Calculated properties

r2SCAN predicts that a (0 1 0)-oriented surface of Mo3Nb2 (space group C2/m) (d_slab = 13.5 Å) has a density of electronic states g(E) within roughly 0.2 eV on either side of the Fermi level of 0.714 states/eV per atom.
r2SCAN+D3(BJ) predicts that a (0 0 1)-oriented surface of aluminum (d_slab = 14.1 Å) has a density of electronic states g(E) within roughly 0.2 eV on either side of the Fermi level of 0.396 states/eV per atom.
PBEsol gives a (1 0 0)-oriented surface of PdBa2O3 (space group Immm) (d_slab = 5.8 Å) a density of electronic states g(E) within roughly 0.2 eV on either side of the Fermi level of 0.343 states/eV per atom.
r2SCAN gives a (11-20)-oriented surface of ordered Ta0.5Nb0.5P (space group P-6m2) (d_slab = 6.6 Å) a density of electronic states g(E) within roughly 0.2 eV on either side of the Fermi level of 0.501 states/eV per atom.
MS2 gives CaBGeP (space group P4/nmm) a density of electronic states g(E) within roughly 0.2 eV on either side of the Fermi level of 0.255 states/eV per atom.
PBEsol predicts that purple plague (AuAl2) (space group Fm-3m) has a density of electronic states g(E) within roughly 0.2 eV on either side of the Fermi level of 0.305 states/eV per atom and a ⟨vF⟩ of 10.90 10⁵ m/s.
LDA predicts that delta-hafnium nitride has a density of electronic states g(E) within roughly 0.2 eV on either side of the Fermi level of 0.294 states/eV per atom and a ⟨vF⟩ of 11.20 10⁵ m/s.
LDA predicts that a sheet of NbSeTe (space group P63mc) (1 layer) has a density of electronic states g(E) within roughly 0.2 eV on either side of the Fermi level of 1.044 states/eV per atom.
PBEsol gives PdNiGeSi (space group P21/m) a density of electronic states g(E) within roughly 0.2 eV on either side of the Fermi level of 0.344 states/eV per atom.
PBE predicts that a (11-20)-oriented surface of ordered Ta0.5Nb0.5C (space group R-3m) (d_slab = 6.3 Å) has a density of electronic states g(E) within roughly 0.2 eV on either side of the Fermi level of 0.433 states/eV per atom.
rev-vdW-DF2 predicts that a (110) film of TiFe (about 8 Å thick) has a density of electronic states g(E) within roughly 0.2 eV on either side of the Fermi level of 0.907 states/eV per atom.
PBE gives the (10-11) surface of Mo2N (space group R-3m) (4.9 Å film) a density of electronic states g(E) within roughly 0.2 eV on either side of the Fermi level of 0.680 states/eV per atom.
r2SCAN predicts that a (110) film of CoFe (about 10 Å thick) has a density of electronic states g(E) within roughly 0.2 eV on either side of the Fermi level of 0.410 states/eV per atom, a spin polarisation in the vicinity of the Fermi level of -33.99 % and a maximum local spin moment of 3.103 Bohr magnetons.
PBEsol predicts that FeB4 (space group Pnnm) has a density of electronic states g(E) within roughly 0.2 eV on either side of the Fermi level of 0.317 states/eV per atom.
LDA predicts that a (0001)-oriented surface of hexagonal SnNi3 (d_slab = 6.3 Å) (remark: doubtful) has a density of electronic states g(E) within roughly 0.2 eV on either side of the Fermi level of 0.993 states/eV per atom.
LDA gives a (10-10)-oriented surface of GaYMg (space group P-62m) (d_slab = 6.2 Å) a density of electronic states g(E) within roughly 0.2 eV on either side of the Fermi level of 1.049 states/eV per atom.
PBEsol gives a (0 1 0)-oriented surface of FeB-type NiY (d_slab = 8.2 Å) a density of electronic states g(E) within roughly 0.2 eV on either side of the Fermi level of 0.755 states/eV per atom.
LDA predicts that Al2Co (space group P-3m1) has a density of electronic states g(E) within roughly 0.2 eV on either side of the Fermi level of 0.682 states/eV per atom, a ⟨vF⟩ of 4.131 10⁵ m/s, a spin polarisation in the vicinity of the Fermi level of 0.39 % and a maximum local spin moment of 0.282 Bohr magnetons.
LDA predicts that a (1 1 1)-oriented surface of In3Lu (space group Pm-3m) (d_slab = 7.7 Å) (remark: doubtful) has a density of electronic states g(E) within roughly 0.2 eV on either side of the Fermi level of 0.560 states/eV per atom.
LDA gives a (001) surface slab of CuAg (t ≈ 9 Å, outermost Ag atoms replaced with Ir) (remark: doubtful: the average over energy may be far from the value at the Fermi level itself, and can even change the other way) a density of electronic states g(E) within roughly 0.2 eV on either side of the Fermi level of 0.674 states/eV per atom.
PBE predicts that Ti2FeS2Se2 (space group C2/m) has a density of electronic states g(E) within roughly 0.2 eV on either side of the Fermi level of 0.558 states/eV per atom.
rev-vdW-DF2 gives WTiSi4 (space group F222) a density of electronic states g(E) within roughly 0.2 eV on either side of the Fermi level of 0.326 states/eV per atom.
PBEsol gives the (010) surface of In3Sn (space group Cm) (8.3 Å film) a density of electronic states g(E) within roughly 0.2 eV on either side of the Fermi level of 0.270 states/eV per atom.
PBEsol gives a (0 0 1)-oriented surface of protactinium dicarbide (space group I4/mmm) (d_slab = 6.1 Å) a density of electronic states g(E) within roughly 0.2 eV on either side of the Fermi level of 1.389 states/eV per atom.
PBE predicts that a (1 0 0)-oriented surface of ferrous chloride (space group P4_2/mnm) (d_slab = 5.9 Å) (remark: not the ground state; doubtful) has a density of electronic states g(E) within roughly 0.2 eV on either side of the Fermi level of 0.848 states/eV per atom.
LDA predicts that CoAgAl2 (space group P4/mmm) has a density of electronic states g(E) within roughly 0.2 eV on either side of the Fermi level of 0.463 states/eV per atom, a spin polarisation in the vicinity of the Fermi level of -3.45 % and a maximum local spin moment of 0.331 Bohr magnetons.
PBEsol gives a (1 1 0)-oriented surface of rocksalt tantalum carbide (space group Fm-3m) (d_slab = 12.6 Å) a density of electronic states g(E) within roughly 0.2 eV on either side of the Fermi level of 0.407 states/eV per atom.
r2SCAN+SOC predicts that the (101) surface of PdPb2 (space group I4/mcm) (11.3 Å film) (remark: doubtful) has a density of electronic states g(E) within roughly 0.2 eV on either side of the Fermi level of 0.434 states/eV per atom.
PBE gives the (0001) surface of Cu2Al3 (space group P-3m1) (10.1 Å film) (remark: doubtful: the k-mesh, or the interpolation on it, may be too coarse) a density of electronic states g(E) within roughly 0.2 eV on either side of the Fermi level of 0.429 states/eV per atom.
LDA predicts that a (110) surface slab of TiRu (t ≈ 9 Å, outermost Ru atoms replaced with Ni) has a density of electronic states g(E) within roughly 0.2 eV on either side of the Fermi level of 0.711 states/eV per atom.
PBEsol gives the (110) surface of MoCoSi (space group F-43m) (9.7 Å film) (remark: doubtful) a density of electronic states g(E) within roughly 0.2 eV on either side of the Fermi level of 0.596 states/eV per atom.
PW91 gives a (1 1 1)-oriented surface of δ-titanium hydride (space group Fm-3m) (d_slab = 7.7 Å) a density of electronic states g(E) within roughly 0.2 eV on either side of the Fermi level of 0.765 states/eV per atom.